Computed values

We ran vdW-DF2 on Ba₆NiAu (P3̄1c, trigonal) and found that its heat of formation is -0.26 eV atom⁻¹.
When La₄TiZrO₁₀ (Amm2, orthorhombic) is calculated with MACE-MPA-0 (machine-learned potential) (remark: without LO-TO splitting), the maximum zone-center phonon frequency (no LO-TO splitting) is 666 cm-1.
We ran PBEsol on In₂BiS₄ (Imma, orthorhombic) (+4.5% strain applied along the [010] axis) and found that its atomic volume is 25.4 Å³ per atom.
When HfSn₂S₄Se₂ (Cm, monoclinic) is calculated with optB88-vdW, the calculated energy gap is 0.52 eV.
When Zr₃Pd₂NiAl₃ (P6̄2m, hexagonal) (+1% strain applied along the [112̄0] axis) is calculated with PBEsol, the calculated energy gap is 0.00 eV.
We ran r²SCAN on LaSc3O6 (Imm2) (+0.5% biaxial strain in the (010) plane) and found that its m_e* is 2.10 mₑ.
We ran PBEsol on RbCoO₆Br (P312, trigonal) and found that its maximum site-projected spin moment is 0.631 μ_B.
When Ba₄CaO₅ (I4/m, tetragonal) is calculated with MACE-MPA-0 (machine-learned potential), the atomic volume is 20.3 Å³ per atom.
When Y₃Co (Cmcm, orthorhombic) is calculated with vdW-DF-C09, the density of states within about 0.2 eV of the Fermi energy is 1.387 states/eV per atom.
When BeZn₂Se₂Te (P3m1, trigonal) is calculated with PBEsol, the θ_D^el is 292.3 K.
When BaScTe₂F (P4/mmm, tetragonal) is calculated with r²SCAN, the K_0 is 54 GPa.
We ran PBEsol on MgNb2S4 (Imm2) (at 4 GPa) and found that its atomic volume is 17.3 Å³ per atom.